First-principles data

With DFT (r2SCAN), we obtain for SmBiB2O6 (P-1, no. 2) (remark: without LO-TO splitting) a highest Γ-point phonon frequency of 1162 cm⁻¹.